First-principles data

r²SCAN+rVV10 predicts that the reaction NH3(g) + CH3* → NH2* + CH4(g) (exchange with a surface group; the molecule's H atom bonds to the surface group's C atom, and the rest of the molecule stays on the surface) at a surface In atom next to N on otherwise uncovered (10-10) surface of GaN (a neighbouring N bears H, 1.32 nm² cell) has a H-C distance at the transition state (a bond that the reaction forms) of 1.27 Å, a N-H distance at the transition state (a bond that the reaction breaks) of 1.57 Å, a In-C distance at the transition state (a bond that the reaction breaks) of 2.39 Å and a lower bound on the transition state's imaginary frequency of 845 cm-1. TASK on r²SCAN+rVV10 geometries gives a shorted capacitor of polar (Pca21) Hf0.5Zr0.5O2 (001) between Mo(110) electrodes (8 cation planes thick, ordered alloy, bcc Mo strained to fit the film, abrupt single-domain model, polarization counted from cubic fluorite, with Nb in place of all the outermost cations and 1/2 O added for each outermost cation at its top interface, at the top electrode) (remark: the same calculation in r2SCAN+rVV10 missed its lab check; includes any change in the interface's bonding) a change in the electron barrier on polarization switching (pointing away from the electrode minus toward it) of 0.35 eV.